DFT results

With r²SCAN+SOC, we obtain for a neutral Ge-site vacancy (VGe) (next to 6 Pt and 1 Ru) in orthorhombic RuPt₄NiGe₄ (Amm2, #38) (30-atom supercell, referenced to the pure elements) (remark: doubtful: it includes the strain energy of another functional's geometry) a defect formation enthalpy ΔHf of 2.44 eV.

With HSE12, we obtain for a thin film exposing the (101̄0) face of Zr₂NiZn₃ (thickness t ≈ 9 Å (ordered-cell indices), Ag substitution at the outermost Zn sites) a computed VBM–CBM gap of 0.00 eV.

With DFT (PBEsol), we obtain for rhombohedral Sc₆TaO₁₂ (R3̄, #148) an E_form of -3.37 eV atom⁻¹.

With r²SCAN+rVV10, we obtain for a neutral Al-on-Co antisite in Sc2CoAl3 (P63/mmc) (36-atom cell, from the pure elements) (remark: doubtful: it includes the strain energy of another functional's geometry) a defect formation enthalpy ΔHf of 0.18 eV.

Calculations on orthorhombic MgPt₂Ga₂ (Pmmn, #59) with DFT (PBEsol) yield a cell volume per atom of 16.6 Å^3/atom.

With DFT (PBEsol), we obtain for the orthorhombic K₂TlPO₄(100) surface (Imm2, #44) (thickness t = 5.7 Å) an electron affinity of 0.65 eV.

Calculations on the monoclinic BaLaAgS₃(010) surface (P2₁/m, #11) (thickness t = 6.4 Å) with HISS+SOC yield a VBM depth below vacuum of 5.05 eV.

Calculations on a two-dimensional (2D) nanosheet of tetragonal Bi₂O₂ClBr (P4mm, #99) (1-layer) with rev-vdW-DF2 yield a cleavage energy of 0.33 J m-2.

With r²SCAN+SOC, we obtain for tetragonal TaCuGe₂ (P4/nmm, #129) a DOS within ~0.4 eV of EF of 0.246 states/eV per atom.

With TPSS, we obtain for Cs2HfBr5I (I4mm) (remark: doubtful) a CBM effective mass of 1.50 m0.

With DFT (PBEsol), we obtain for As substituting for O in Ba3NiN2O (P4/mmm) (1 in 4) (remark: doubtful: the moment doesn't fit the electron count, so bands are partly filled on this k-mesh) a DOS within ~0.4 eV of EF of 0.370 states/eV per atom, a DOS spin polarization near EF of 28.14 %, a net spin magnetic moment per cell of 6.76 Bohr magnetons and a highest spin moment of any atom of 0.827 Bohr magnetons.

With DFT (PBEsol), we obtain for O on the N site (ON) (site 2 of 4) in monoclinic YScN₂ (P2/m, #10) (1 of 12 replaced) a substitution energy of -3.27 eV.

With rev-vdW-DF2, we obtain for monoclinic InSbSe (Pm, #6) a cell volume per atom of 33.4 Å^3/atom.

Calculations on the trigonal CdZn₂Se₃(112̄0) surface (P3m1, #156) (thickness t = 6.1 Å) with PBE0@PBE yield a computed direct band gap of 3.378 eV.

Calculations on a neutral Nb-site vacancy (VNb) in a sheet of MnNb₂S₆ (27-atom host supercell) with MS0 (remark: not the ground state) yield an E_vac − EF of 5.69 eV.

Calculations on a neutral Al-site vacancy (VAl) (8-fold site) in tetragonal RhPt₄Al₅ (P4/m, #83) (30-atom host supercell) with r2SCAN meta-GGA yield an avg. 1NN radial relaxation around the defect (+ outward, − inward) of 0.015 Å and a maximum host-atom displacement of 0.093 Å.